Calculated properties

HISS predicts that the (11-20) facet of Cd2SnS2Se (P3m1) (film thickness 9.9 Å) has an ionization energy of 5.12 eV.